Q: What does harmonic transition-state theory on RPBE//rev-vdW-DF2 give for the reaction SiH2I2* → SiHI2* + H* on Si-terminated NbSi2(10-12) precovered with 7.8 CH3 per nm² (1.53 nm² cell) (remark: the surface itself rearranges; the layer rearranges into a higher form than its reference, and a lower one may exist; an adsorbate has partly split; may include a further rebuilding of the surface)?
A: The log10 of the backward rate constant in s⁻¹ (300 °C, per site at unit coverages) is 0.2.

Q: What does PBEsol ΔSCF on r²SCAN+rVV10 geometries give for an F atom (bonded to C) of intact adsorbed CH2F2 on hydroxylated (-111) face of monoclinic-phase HfO2 bearing 2.3 terminal and 2.3 bridging OH groups per square nanometer (coverage 0.76 × 10¹⁴ cm⁻²) (remark: not checked against measurements)?
A: The core-level F 1s binding-energy shift (relative to F bonded to C in gaseous CH2F2) is -0.69 eV.

Q: What does r2SCAN give for a pair made of Cl substituting for Se and O substituting for Se in 2H-WSe2 (2H polytype, at the measured lattice, charge 0, Cs symmetry, local vibrational mode: the highest of 4, mainly a stretch of W-O)?
A: The isotope shift of the harmonic wavenumber (¹⁸O in place of ¹⁶O at the defect's O) is -27.8 cm-1.

Task: estimate the DD-PBE0 on HSE06 geometries result for Al substituting for Si in zircon (ZrSiO4) (charge +1, spin 1, about C2 symmetry, nucleus: O with 1 Si at 1.63 Å and 2 Zr at 2.15 to 2.28 Å, 2.78 Å from the atom with the most spin, mean of 2 alike) (remark: a lower, rearranged state exists).
Answer: isotropic ¹⁷O hyperfine coupling a -1.73 MHz, axial ¹⁷O hyperfine coupling b (A∥ = a + 2b) -2.19 MHz, quadrupole coupling eQVzz/h of ¹⁷O -2.55 MHz and net spin on the atom (in its Voronoi cell) 0.022 electrons